Simulation summary

Q: What does r2SCAN+SOC give for Pt2CoAl3 [P4/mmm] (-0.75% uniaxial strain along [110])?
A: The volume is 13.3 Å³ per atom.

Q: What does MACE-MPA-0 (machine-learned potential) give for Ti2SiO6 [P-31m]?
A: The volume is 9.5 Å³ per atom.